DFT results

Ba₃YPtRuO₉ in C2/m by r²SCAN => bulk-to-shear modulus ratio 2.93, longitudinal sound velocity v_L 4.96 km/s, shear wave velocity 2.40 km/s, Debye-averaged speed of sound 2.70 km/s, Debye temperature (Θ_D) 328 K, minimum phonon thermal conductivity 0.90 W/m-K
Cs₂La₂TeS₃ in P3m1 by HSE06 => calculated smallest direct band-gap energy E_g,dir 2.65 eV, calculated fundamental gap including spin–orbit effects 1.89 eV, calculated direct gap E_g,dir with spin-orbit coupling included 2.57 eV
Zr₃SnO in Cmcm by r²SCAN => total DOS at the Fermi energy calculated with SOC 0.56 per eV per atom
Y₈PtGa₂ in C2/m by r²SCAN => total DOS at the Fermi energy calculated with SOC 0.72 per eV per atom
K₂InP₂S₇ in C2/m by r²SCAN+rVV10 (remark: elastically unstable) => elastic stiffness C11 25.2 GPa, elastic stiffness C12 12.4 GPa, elastic stiffness C13 11.5 GPa, elastic stiffness C22 61.7 GPa, elastic stiffness C23 14.7 GPa, elastic stiffness C33 35.8 GPa
C₁₆H₂₀MnN₆O₈ in P-1 by r²SCAN+rVV10 => elastic stiffness C11 26.6 GPa, elastic stiffness C12 18.9 GPa, elastic stiffness C13 18.1 GPa, elastic stiffness C22 38.8 GPa, elastic stiffness C23 12.7 GPa, elastic stiffness C33 84.3 GPa
Tm₂Pd₂Pb in P4/mbm by r²SCAN => plasma frequency ω_p 4.52 eV, v_F,rms 5.89 ×10⁵ m/s, interconnect figure of merit ρλ 15.5 ×10⁻¹⁶ Ω m², minimum plasma energy ħω_p 3.84 eV, highest plasma frequency ω_p in any direction 5.63 eV, ρλ product along the best axis 11.6 ×10⁻¹⁶ Ω m²
ScMo₃Fe₈ in P3m1 by r²SCAN => saturation magnetisation μ_0M_s 1.37 T, spin polarization at E_F 24 %
Mg₄GeSi in R-3m by r²SCAN => ab-plane hole mass 0.36 m_0, c-axis hole mass m_h,c 0.38 m_0
K₄MgF₆ in R-3c by HSE06 => calculated E_gap 8.34 eV
NpHfSe₄ in Imma by r²SCAN+rVV10 => effective hole mass parallel to b 1.5 m_0, c-axis hole mass m_h,c 2.2 m_0, hole effective mass along a 3.2 m_0
K₂Ag₂ZrSe₄ in C222 by r²SCAN+rVV10 => 3p-projected electron count per K site in the occupied bands 6.0, potassium 3p band centre (filled states only, valence band top at zero) -13.98 eV, 4d-projected electron count per Ag site in the occupied bands 9.8, silver 4d band centre (filled states only, valence band top at zero) -3.72 eV, 4d-projected electron count per Zr site in the occupied bands 3.0, 4p-projected electron count per Se site in the occupied bands 4.8
CsRbOs₂O₈ in C2/m by r²SCAN+rVV10 => hole effective mass along a 6.5 m_0, effective hole mass parallel to b 9.1 m_0
Mg₂Pd₅Si in Pbam by r²SCAN => Pd 4d partial density of states at the Fermi level per eV per Pd atom 0.12, Si 3p partial density of states at the Fermi level per eV per Si atom 0.34
RbEuI₃ in Cmcm by r²SCAN+rVV10 shifted to the HSE06 gap => long-wavelength limit of the optical refractive index n_∞ 1.81, clamped-ion dielectric permittivity ε(∞) 3.28, refractive index at 589 nm 1.85, birefringence Δn at long wavelengths 0.026, birefringence at a wavelength of 589 nm 0.038, Abbe number 24
KCdVBr6 in C2/c by r²SCAN+U+rVV10 => 4p-projected electron count per Br site in the occupied bands 5.5, bromine 4p band centre (filled states only, valence band top at zero) -1.68 eV
Rb₄NaPu₃O₈ in R-3m by r²SCAN => absolute value of the spin moment μ_S at the Pu site (SOC included) 3.70 Bohr magnetons, net μ_spin (SOC) 12.54 μB per formula unit
ZrTaVO₆ in P4₂nm by r²SCAN+U => bulk-to-shear modulus ratio 2.46, longitudinal sound velocity v_L 7.21 km/s, shear wave velocity 3.70 km/s, Debye-averaged speed of sound 4.15 km/s, Debye temperature (Θ_D) 544 K, minimum phonon thermal conductivity 1.6 W/m-K
LiAlB₁₄ in Imma by r²SCAN + spin-orbit coupling => energy separation of the spin-split valence bands 0.00 meV, spin-splitting parameter α of the valence band 0.00 eV Å, CB spin splitting 0.00 meV, coefficient α of the linear-in-k spin splitting in the conduction band 0.00 eV Å
AcAuAsH in P3m1 by r²SCAN => average Bader charge of Ac 1.91 e, average Bader charge of Au -0.61 e, average Bader charge of As -0.84 e, average Bader charge of H -0.46 e
V₂Zn₂Ga in Cmcm by r²SCAN => worst-axis ρ_0λ 55.4 ×10⁻¹⁶ Ω m²
Pt₁₂AgSb₃ in P4/mmm by r²SCAN => mean imaginary dielectric constant ε₂ due to interband transitions at wavelengths of 800 to 2500 nm 35
NiAuIn₄ in P4/mmm by r²SCAN => first-neighbor distance r(Ni–In) 2.68 Å, first-neighbor distance r(Au–In) 2.83 Å
Cs₂BeGeSe₄ in Fddd by r²SCAN+rVV10 => CBM effective mass 1.20 m_0